DFT results

rubidium potassium fluoride (RbK5F6) (space group C2/m, no. 12) was studied in PBEsol, where its average distance from K to its 6 nearest neighbors equals 2.668 Å and its average distance from Rb to its 6 nearest neighbors equals 2.744 Å.